Computed values

Al<sub>2</sub>Sn<sub>4</sub>O<sub>7</sub> (space group P-3m1) by r2SCAN meta-GGA -> formation energy -2.0 eV atom⁻¹
RbAgNb<sub>2</sub>O<sub>6</sub> (space group R3m) by r2SCAN meta-GGA -> volume 13 Å³ per atom